When PtPdAu₂ (P2/m) (ε_[100] = -0.75%, uniaxial) is calculated with PET-MAD-S 1.6 (machine-learned potential), the E_strain is 0.253 meV/atom and the uniaxial stress σ (positive in tension) is -0.697 GPa.